Calculated properties

Li3CuSiS4 [Pnma] by DFT (r2SCAN) → volume 17.5 A^3/atom
Cs7GdO5 [P1] by DFT (r2SCAN) → volume 28.8 A^3/atom